formula & case & theory & remark & result \\
\hline
amorphous In-Ga-Zn-O (In:Ga:Zn = 2:1:2) & Ga atom (neighbours O at 1.89, 1.92, 1.92 and 1.98 Å; H at 1.75 Å; nearest metal Ga at 2.98 Å; 1.75 Å from the defect) at interstitial H (charge -1; as H on metal; nearest metals Ga at 1.7 Å, In at 1.8 Å, Zn at 3.0 Å, In at 3.0 Å and Zn at 3.1 Å) & r²SCAN ΔSCF & not checked against measurements; a learned potential made the glass; usually not the lowest form at this charge; includes a lasting rearrangement of the glass; without the cell's charged background, about 0.2 eV higher per unit of positive charge & Ga 2p XPS binding energy shift vs. the mean over Ga atoms in the defect-free film 0.00 eV \\
amorphous In-Ga-Zn oxide (In:Ga:Zn = 2:3:1) & Ga atom (with a share of the trapped electrons; neighbours O at 1.84, 1.96 and 2.15 Å; nearest metal In at 2.84 Å; 1.49 Å from the defect) at an O vacancy (charge 0; the missing O was bonded to 1 In and 2 Ga; nearest metals Ga at 1.5 Å, In at 1.9 Å, Ga at 2.4 Å, Ga at 3.3 Å and Ga at 3.7 Å) & HSE06 ΔSCF on r²SCAN geometries & not checked against measurements; a learned potential made the glass & Ga 2p XPS binding energy shift vs. the mean over Ga atoms in the defect-free film -0.65 eV \\
amorphous Ga-Zn oxide (Ga:Zn = 1:1) & Ga atom (with a share of the trapped electrons; neighbours O at 1.81, 1.86 and 1.88 Å; nearest metal Zn at 2.60 Å; 1.24 Å from the defect) at an O vacancy (charge 0; the missing O was bonded to 2 Ga and 1 Zn; nearest metals Ga at 1.2 Å, Ga at 1.6 Å, Zn at 2.1 Å, Zn at 2.8 Å and Ga at 3.2 Å) & LAK ΔSCF on r²SCAN geometries & not checked against measurements; a learned potential made the glass & Ga 2p XPS binding energy shift vs. the mean over Ga atoms in the defect-free film -0.37 eV \\
amorphous In-Ga-Zn-O (In:Ga:Zn = 1:3:2) & Ga atom (with a share of the trapped electrons; neighbours O at 1.81, 1.93 and 1.99 Å; nearest metal Ga at 2.66 Å; 1.48 Å from the defect) at an O vacancy (charge 0; the missing O was bonded to 2 Ga and 1 Zn; nearest metals Ga at 1.5 Å, Ga at 1.5 Å, Zn at 2.0 Å, Ga at 2.9 Å and Zn at 3.5 Å) & r²SCAN ΔSCF & not checked against measurements; a learned potential made the glass & Ga 2p XPS binding energy shift vs. the mean over Ga atoms in the defect-free film -0.02 eV \\
a-Ga-Zn-O (cation ratio Ga:Zn = 5:1) & Ga atom (neighbours O at 1.87, 1.87 and 1.95 Å; H at 1.56 Å; nearest metal Ga at 3.03 Å; 1.56 Å from the defect) at an O vacancy holding one H (charge +1; as H on metal; the missing O was bonded to 2 Ga and 1 Zn; nearest metals Ga at 1.8 Å, Ga at 2.2 Å, Zn at 2.4 Å, Ga at 2.9 Å and Ga at 3.1 Å) & LAK ΔSCF on r²SCAN geometries & not checked against measurements; a learned potential made the glass; without the cell's charged background, about 0.2 eV higher per unit of positive charge & Ga 2p XPS binding energy shift vs. the mean over Ga atoms in the defect-free film 0.39 eV \\
a-In-Ga-O (cation ratio In:Ga = 2:1) & Ga atom (neighbours O at 1.82, 1.85, 2.09 and 2.10 Å; H at 1.55 Å; nearest metal In at 3.20 Å; 1.55 Å from the defect) at an O vacancy holding one H (charge -1; as H on metal; the missing O was bonded to 1 In and 2 Ga; nearest metals Ga at 1.7 Å, Ga at 1.9 Å, In at 1.9 Å, In at 3.2 Å and In at 3.3 Å) & r²SCAN ΔSCF & not checked against measurements; a learned potential made the glass; it may ionize in a larger cell; metals trap two of the electrons, and in HSE06 such forms are almost never as stable as charge +1; without the cell's charged background, about 0.2 eV higher per unit of positive charge & Ga 2p XPS binding energy shift vs. the mean over Ga atoms in the defect-free film -0.38 eV \\
amorphous In-Ga-Zn-O (In:Ga:Zn = 1:2:1) & Ga atom (with a share of the trapped electrons; neighbours O at 1.89, 1.92 and 2.00 Å; nearest metal In at 2.75 Å; 1.61 Å from the defect) at an O vacancy with one H 2.3 Å away (charge -1; as H on metal; the missing O was bonded to 1 In, 2 Ga and 1 Zn; the metals nearest to the vacant site are Ga at 1.6 Å, In at 1.7 Å, Ga at 2.5 Å, Zn at 2.6 Å and In at 3.7 Å) & HSE06 ΔSCF on r²SCAN geometries & not checked against measurements; a learned potential made the glass; metals trap two of the electrons, and in HSE06 such forms are almost never as stable as charge +1; without the cell's charged background, about 0.2 eV higher per unit of positive charge & Ga 2p XPS binding energy shift vs. the mean over Ga atoms in the defect-free film -0.93 eV \\
bilayer of a-Al$_2$O$_3$ on top of a-InGaZnO$_4$ & Ga atom (bonded to 4 O at 1.80 to 1.91 Å; 4.6 Å from the defect's centre; 4.5 Å into the amorphous InGaZnO4 from the interface) at an O vacancy with added H (charge +3; 1.6 Å into the amorphous InGaZnO4 from the interface) in a stack & HSE06 ΔSCF & atoms' shifts narrowly missed their lab check; one small model of the interface; includes a wider rearrangement of the stack; an unsure alignment; atoms move off their sites; the passivant doesn't stay bonded at the defect & Ga 2p core-level shift relative to the same atom in the defect-free structure 0.77 eV \\